{"compound": "AuSbTe2", "space_group": "Cmmm", "method": "HSE06", "electronic DOS in a window of about ±0.4 eV centered on the Fermi energy [states/eV per atom]": 0.392}
{"compound": "Al3GaP2As2", "space_group": "#139", "method": "WC", "electronic DOS in a window of about ±0.4 eV centered on the Fermi energy [states/eV per atom]": 0.404}